Simulation summary

[r2SCAN+rVV10] Sc3RhAl3Si2 (space group P-62m), (10-10) surface, 17.1 Å film: workfunction = 3.52 eV
[DFT-LDA] PdNiIn₃ (space group P3̄m1), (101̄0) face, t_film = 7.7 Å: workfunction = 4.42 eV
[DFT (PBEsol)] LaZrSi (space group P4/nmm), (100) surface, 6.4 Å film: workfunction = 3.36 eV
[HISS] BaPt₂GeBi (space group P2₁/m), (100) face, t_film = 19.1 Å: workfunction = 3.69 eV
[DFT-LDA] PtTa₂S₄Se₂ (space group C2/m), ultrathin sheet, 1-layer: workfunction = 5.47 eV
[HSE06 hybrid DFT] Ba₅RhAu₂ (space group Pbam), (010) face, t_film = 13.4 Å (remark: doubtful: the cells may differ in a second way, such as a distortion that only some of them made, so their differences needn't come from the stated change): workfunction = 2.34 eV
[r2SCAN meta-GGA] SrCaRhGa, film, in (112̄0) orientation,, thickness ≈ 11 Å, indices referred to the ordered cell, Al substituted for the outermost Ga: workfunction = 3.06 eV
[HSE06 hybrid DFT] Cu₃Al₄ (space group R3m), (112̄0) face, t_film = 6.8 Å: workfunction = 4.23 eV
[r2SCAN meta-GGA] Ti₅Si (space group R32), (101̄0) face, t_film = 7.2 Å: workfunction = 3.37 eV
[DFT (PBEsol)] CrPd₈ (space group I4/mmm), (100) face, t_film = 16.4 Å (remark: not the ground state): workfunction = 4.89 eV
[DFT-LDA] MgNbOsGa (space group F-43m), (110) surface, 19.9 Å film: workfunction = 4.37 eV
[r2SCAN+rVV10] NiAuSn₆ (space group R3̄), (101̄0) face, t_film = 3.7 Å: workfunction = 4.48 eV